First-principles data

solid Zn(C8H14NO)2 (C8H14NO has SMILES CCCN=C(C)C=C(C)[O-]), molecular crystal, space group C2, 2 formula units per primitive cell by rev-vdW-DF2 => lowest optical phonon frequency ω_opt(Γ) 26 cm^-1